When a neutral Si-site vacancy (V_Si) (next to 2 Cr, 3 Mo and 5 Si) in Cr2MoSi6 (C222) (36-atom supercell) is calculated with PBE (remark: doubtful: the moment doesn't fit the electron count, so bands are partly filled on this k-mesh), the total spin moment m_s of the cell is 3.212 μB and the maximum local spin moment is 0.450 μB.

When a neutral Si-site vacancy (V_Si) (site 1 of 2) in GeO8Si3 (C2) (24-atom supercell) is calculated with PW91, the total spin moment m_s of the cell is 4 μB and the maximum local spin moment is 0.587 μB.

When Pb substituting for Bi (site 2 of 2) in NiBi2TiS6 (R3) (1 in 8) is calculated with r2SCAN (remark: not the ground state; doubtful: the moment doesn't fit the electron count, so bands are partly filled on this k-mesh), the total spin moment m_s of the cell is 7.877 μB and the maximum local spin moment is 1.333 μB.

We ran HSEsol on Ca substituting for Y in a sheet of YInSSe2 (25% Ca) (remark: doubtful: a missing or small moment may come from starting with too little spin, or none) and found that its total spin moment m_s of the cell is 0.000 μB and its maximum local spin moment is 0.000 μB.

When a neutral Ga-site vacancy (V_Ga) in CoGa2O4 (Fd-3m) (28-atom supercell) is calculated with revPBE (remark: doubtful), the total spin moment m_s of the cell is 0.013 μB and the maximum local spin moment is 2.831 μB.

We ran PBE+D4 on Br at the S position (Br_S) (next to 1 Cd and 3 Zn) in Cd4S3Se3Zn2 (P3m1) (1 out of 9) (remark: doubtful) and found that its total spin moment m_s of the cell is 0.000 μB and its maximum local spin moment is 0.000 μB.

We ran PBEsol on vanadium at the Mo position in IK3Mo2O7 (P63/mmc) (1 out of 4) and found that its total spin moment m_s of the cell is 1 μB and its maximum local spin moment is 0.245 μB.

We ran r2SCAN on Mn at the Zn position (Mn_Zn) (site 2 of 4) in CdMgO6Zn4 (P3m1) (25% Mn doping) and found that its total spin moment m_s of the cell is 4.975 μB and its maximum local spin moment is 4.435 μB.